SrRh2InSn (P4/nmm) | r2SCAN | modulus of rigidity: 29.6 GPa | Young modulus: 80.5 GPa | Poisson's ratio: 0.36 | D_calc: 7.90 g/cm^3 | incompressibility K: 95.4 GPa | Ranganathan–Ostoja-Starzewski anisotropy index: 0.24